Ag$_{2}$O$_{3}$ (Fdd2) | r2SCANh | calculated electronic band gap: 1.54 eV
IrSbTe (P2$_{1}$3) | r2SCAN+D4 | total magnetic moment per atom: 0.00 Bohr magnetons per atom
MgCdSe$_{2}$ (P$\bar{4}$m2) | Meep, on r2SCAN+rVV10 with the gap of HSE06 | flat-lens zone efficiency at λ = 633 nm: 50.7 %
MgAl$_{2}$Te$_{2}$S$_{2}$ (R$\bar{3}$m) | r2SCAN+rVV10 | ΔH$_{f}$: -1.04 eV atom⁻¹
As$_{4}$Se$_{3}$ (Pnma) | HSE06+D3 | frequency of the highest optical mode at Γ calculated with the HSE06 hybrid functional, neglecting LO–TO splitting: 295 cm^-1 | relative contribution of the most intense peak to the total infrared intensity at the HSE06 level: 19 % | IR intensity of the strongest mode (HSE06): 65 km/mol per formula unit | total IR intensity per unit volume (HSE06): 1.90 km/mol per Å³ | HSE06 frequency of the most intense IR mode: 253 cm^-1
Na3BS3 (C2/c) | r²SCAN | ρ: 2.05 g/cm3 | energy above the convex hull of competing phases: -64 meV atom⁻¹ | E$_{coh}$: 3.74 eV atom⁻¹
AgZn$_{2}$InSe$_{4}$ (I$\bar{4}$2m), temperature: 900, bands: hse06, carriers: electrons, doping: 19 | perturbation theory (r2SCAN) | ε$_{∞}$ used in AMSET: 7.3
CaNiIn$_{3}$ (010) (Pnma), spin-paired calculation | r²SCAN | work function Φ: 3.93 eV
Ca$_{6}$HfO$_{8}$ (Fm$\bar{3}$m) | r²SCAN | total magnetic moment per atom: 0.00 Bohr magnetons per atom
LiSO3F (C2/m) | r2SCAN+rVV10 | ρ: 2.41 g/cm3 | energy above the convex hull of competing phases: -31 meV atom⁻¹ | E$_{coh}$: 4.28 eV atom⁻¹
Zn$_{3}$BeSe$_{4}$ (P$\bar{4}$3m) | r²SCAN | lattice thermal conductivity along the a axis at 300 K from the Boltzmann transport equation with r2SCAN: 15.97 W/(m·K) | κ$_{ph}$(300 K) parallel to b from the Peierls–Boltzmann equation at the r²SCAN level: 15.97 W/(m·K) | lattice thermal conductivity along [001] at 300 K obtained by solving the BTE with r2SCAN force constants: 15.97 W/(m·K) | cutoff MFP giving half of the total lattice thermal conductivity at 300 K by the BTE with the r2SCAN meta-GGA: 125.0 nm | average lattice thermal conductivity κ$_{L}$ at 300 K without isotope scattering (Boltzmann transport equation, r2SCAN): 17.23 W/(m·K) | proportion of the scattering of heat-conducting phonons due to four-phonon processes at 300 K with the r²SCAN meta-GGA: 13.3 %
Zr$_{4}$AlN$_{2}$ (P6$_{3}$/mmc) | GGA-PBEsol | ΔH$_{f}$: -1.25 eV atom⁻¹